Computed values

With vdW-DF2, we obtain for As2Te3 (C2/m) (remark: doubtful: a label or description may not fit the structure that was computed) a G$_{Hill}$ of 11.82 GPa and a Young's modulus (Voigt–Reuss–Hill average) of 30.52 GPa.
Calculations on tetragonal Li$_{8}$Ge (I4/mmm) with PET-OMat-S (machine-learned potential) yield a G$_{Hill}$ of 6.75 GPa, a Young's modulus (Voigt–Reuss–Hill average) of 18.15 GPa, an elastic stiffness c11 of 38.61 GPa, an elastic stiffness c12 of 4.21 GPa, an elastic stiffness c13 of 11.57 GPa and an elastic stiffness c33 of 44.81 GPa.
Calculations on tetragonal Y$_{2}$Pd$_{3}$ZnSi$_{4}$ (P$\bar{4}$m2) with MACE-MPA-0 (machine-learned potential) yield a G$_{Hill}$ of 42.05 GPa, a Young's modulus (Voigt–Reuss–Hill average) of 113.0 GPa, an elastic stiffness c11 of 174.4 GPa, an elastic stiffness c12 of 72.98 GPa, an elastic stiffness c13 of 105.0 GPa and an elastic stiffness c33 of 170.0 GPa.
With MACE-MPA-0 (machine-learned potential), we obtain for tetragonal LuAg$_{2}$O$_{4}$ (I4$_{1}$/a) a G$_{Hill}$ of 56.52 GPa, a Young's modulus (Voigt–Reuss–Hill average) of 150.9 GPa, an elastic stiffness c11 of 239.6 GPa, an elastic stiffness c12 of 108.1 GPa, an elastic stiffness c13 of 99.95 GPa and an elastic stiffness c33 of 279.2 GPa.